DFT results

| formula | space group | system | theory | V/N [Å³/atom] |
|---|---|---|---|---|
| MgGeBi2 | I-42d, #122 | - | DFT-PBEsol | 34 |
| Ca2NiPtGa | Imm2, #44 | at 4.5 GPa | DFT (r2SCAN) | 19 |
| YWN3 | R3c, #161 | - | TM | 12 |
| Pb2Ge3C | Cm, #8 | - | MACE-MPA-0 (machine-learned potential) | 24 |
| Cu2Al2SeSTe2 | C2 | - | optB88-vdW | 24 |
| CsKTeBr4I2 | I-4m2, #119 | - | optPBE-vdW | 40 |
| GeSi5 | I-4m2, #119 | -3% uniaxial strain along [110] | PET-OMat-S (machine-learned potential) | 21 |
| Pd5Ag3 | Cmmm, #65 | - | hybrid DFT (HSE06) | 16 |
| MgZrNi2 | Fm-3m | - | hybrid DFT (HSE06) | 15 |
| MgNi2Al | P4/mmm | - | DFT-PBEsol | 13 |
| SrCaMgN6C6O6 | R3, #146 | - | MACE-MPA-0 (machine-learned potential) | 11 |
| Ta7Cr | Cmmm, #65 | - | DFT (r2SCAN) | 17 |